orthorhombic NiTaO$_{4}$ [No. 22], same cell size and shape as FeTaO$_{4}$ | N12 | density of electronic states g(E) within roughly 0.4 eV on either side of the Fermi level: 0.365 states/eV per atom | largest single-site spin moment (m$_{max}$): 0.685 Bohr magnetons
orthorhombic BaCa$_{3}$S$_{4}$ [No. 65] | r2SCAN | calculated lowest direct bandgap: 2.620 eV